DFT results

Task: estimate the r2SCAN+rVV10//rev-vdW-DF2 result for SiI₃CH₃ on Si-terminated TiSi(210) (b < c < a setting) (remark: the same calculation in rev-vdW-DF2 missed its lab check on binding energies; an adsorbate has partly split; some starts fell apart, so it may be short-lived).
Answer: harmonic ΔG_ads at 200 °C, 10 Pa -0.53 eV, harmonic ΔG_ads at 300 °C, 10 Pa -0.27 eV and harmonic ΔG_ads at 400 °C, 10 Pa -0.01 eV

Q: What does rev-vdW-DF2 give for the reaction Co(CO)* → Co* + CO* on Co/Si-terminated CoSi(100) precovered with 9.4 SiCl per nm² (1.17 nm² cell) (remark: the barrier may be too high, as the path starts above the reactants' lowest state; the layer rearranges into a higher form than its reference, and a lower one may exist)?
A: The Co–C distance in the transition state, breaking bond is 2.81 Å, the magnitude of the TS imaginary frequency with the slab atoms held fixed is 102 cm⁻¹, the Bader charge on the adsorbate in the transition state (net) is 0.16 e and the ΔE_ZPE‡ for the forward reaction is -0.08 eV.

Task: estimate the rev-vdW-DF2 result for the MoHCl₄ adsorbate on Mo(110) (remark: some starts fell apart, so it may be short-lived).
Answer: minimum Mo-Mo bond length between adsorbate and surface 2.56 Å, smallest bond length between Cl of the adsorbate and Mo of the surface 2.53 Å, longest Mo-Cl bond length in the adsorbate 2.69 Å and Mo-H bond length of the adsorbed species 1.75 Å

Task: estimate the ωB97M-V/SMD//B3LYP-D4 result for the Ga-O bond-breaking reaction in wet etching of Ga silicate (cluster model [Ga(OH)₃-OSi(OH)₃]⁻) by aqueous HF (3 extra explicit H2O, [etchant] = 1 M, incoming ligand coordinates to the metal first) (remark: this method missed its lab check; the metal has fewer neighbors than in many solids, so may react far more easily than its film; the metal may hold too few waters; ωB97M-V's barriers on metals are below measured ones; forms with a further bridge, which can be much lower, were left out).
Answer: in vacuo electronic energy contribution to the free energy of activation at 25 °C 58.4 kJ/mol, continuum solvation contribution to ΔG‡ at 25 °C -1.8 kJ/mol, ΔZPE term of the free-energy barrier ΔG‡ at 25 °C -6.4 kJ/mol, thermal enthalpy contribution to ΔG‡ at 25 °C -5.4 kJ/mol and entropic component of the activation free energy (−TΔS, 25 °C) 11.9 kJ/mol

Task: estimate the r2SCAN ΔSCF result for an O atom (neighbours In at 2.05 Å (which has 5 O), Zn at 2.09 Å (5 O), In at 2.11 Å (5 O), In at 2.45 Å (6 O)) in a-InGaZnO₄ (cooling rate 270 K/ps) (no defects, quench #6) (remark: not checked against measurements; a learned potential made the glass).
Answer: O 1s XPS binding energy shift vs. the mean over O atoms in the defect-free film -0.47 eV

Q: What does DFT (LDA) give for polar o-HfO₂ (Pca21) with 12.5% Al on the cation sublattice in adjacent-site clusters and 3.12% compensating vacancies on the O sublattice (polar–spacer layer exchange pathway, uniform ferroelectric switching in a Hf₂₈Al₄O₆₂ supercell at zero stress) (remark: the same calculation in r2SCAN+rVV10 missed its lab check; real films switch at far lower fields)?
A: The ideal coercive field from the steepest point of the switching energy profile, forward is 13.9 MV/cm and the backward intrinsic coercive field (maximum-slope estimate from the switching path) is 13.6 MV/cm.

Task: estimate the ωB97M-V/C-PCM//B3LYP-D4 with no outer waters result for the reaction of [NbO(OH)₄(H₂O)]⁻ with HF in water to give [NbOF(OH)₃(H₂O)]⁻ and H₂O (remark: not checked against measurements, and ωB97M-V/SMD's mean absolute error on binding constants is 8.1 log units).
Answer: log Keq at 25 °C 11.8

Task: estimate the DFT-r2SCAN result for a Zn atom (bonded to 3 O; to 4 O without the defect; 2.61 Å from the defect) at an O vacancy holding one H (charge -1; as H on metal; the missing O was bonded to 1 Ga and 3 Zn; nearest metals Ga at 1.8 Å, Zn at 1.9 Å, Zn at 2.2 Å, Zn at 2.6 Å and Zn at 3.3 Å) in amorphous phase of In-Ga-Zn-O with 1:3:6 cation stoichiometry (remark: such values missed their lab check; a learned potential made the glass; metals trap two of the electrons, and in HSE06 such forms are almost never as stable as charge +1).
Answer: ⁶⁷Zn NQCC (C_Q) 52.0 MHz and ηQ 0.05

Q: What does RPBE//rev-vdW-DF2 give for the reaction Rh(CH2CHCCH2)(Cp)* → Rh(Cp)* + CH2CHCCH2* on Rh(111)?
A: The forward barrier Ea,fwd, referenced to the adsorbed reactant is 0.08 eV.

Task: estimate the PBE0-D3(BJ)//ωB97X-D3(BJ) result for O⁻ production by DEA to gas-phase WOBr₃ with WBr₃ as the neutral fragment (remark: not checked against measurements).
Answer: 0 K thermochemical limit for the reaction 5.52 eV

Task: estimate the r2SCAN+rVV10//rev-vdW-DF2 result for the surface reaction cyclo[C(C(CH₃)₂)CHCHC(CH₃)(O)CHCH](a) → cyclo[C(C(CH₂)(CH₃))CHCHC(CH₃)(O)CHCH](a) + H(a) on the Ru(101̄1) facet (remark: not checked against measurements).
Answer: energy change of the surface reaction, each species adsorbed on its own -0.58 eV

Task: estimate the transition-state theory on HSE06-D3(BJ)//r2SCAN+rVV10 result for the reaction O-H* + Ru(tmm)(CO)3 → O-Ru(CO)3(tmm·H)* (Ru(tmm)(CO)3 = tricarbonyl(trimethylenemethane)ruthenium) at a full inhibitor layer of 1,2,4-triazole (bound by triazole + OH* → C2H2N3* + H2O; 3.4 per nm²) on amorphous SiO₂ film surface with an areal OH density of 4.1/nm² (surface cell area 1.45 nm², p = 10 Pa) (remark: not checked against measurements; an unconfirmed saddle; one patch of a glass that a learned potential made; the slab has a lower form; with estimated vibrations).
Answer: log10(k/s⁻¹) from the adsorbed state at 250 °C -9.5

Q: What does rev-vdW-DF2 give for atomic F adsorbed on Si/Ti-terminated Ti5Si3(0001) (remark: this method missed its lab check; the program warned about an electronic state)?
A: The binding energy to the surface (negative if bound) is -6.50 eV and the formation energy relative to HF(g) and H₂(g) is -2.61 eV.

Task: estimate the PBE0-D3(BJ) result for the gas-phase reaction [In(NEtMe)]2 → 2 In(NEtMe) (remark: not checked against measurements).
Answer: Δ_dissH(298 K) 109.9 kJ/mol and entropy of reaction at 298 K and 1 bar 190 J/(mol K)

Q: What does r2SCAN+rVV10//rev-vdW-DF2 give for CH₃C adsorbed on Ni(111) (lateral cell area: 0.85 nm²) (remark: not checked against measurements; a forced packing, past saturation)?
A: The mean reaction energy per adsorbate for forming the adlayer from CH₄(g) and H₂(g), at 11.8 nm⁻² is 2.45 eV and the mean reaction energy per adsorbate for forming the adlayer from CH₄(g) and H₂(g), at 13.0 nm⁻² is 3.02 eV.

Q: What does r2SCAN+rVV10 give for the reaction Si-O + HCl → Si-Cl + H-O of one molecule with one Si-O bond in organosilicate glass (SiCOH) with CH3/Si = 1 (Si₂₂C₂₂O₃₃H₆₆ model) (one representative site, d(Si–O) = 1.61 Å, ∠Si–O–Si = 149°, attacked Si bound to 3 O + 1 C, leaving O to 2 Si) (remark: barely checked against measurements; the glass is a bond-switching model; probably about 0.2 eV too low, to judge by coupled cluster on molecules)?
A: The ETS (vs. free gas + empty glass) is 1.27 eV and the Ea (from the molecule's lowest state next to the bond) is 1.76 eV.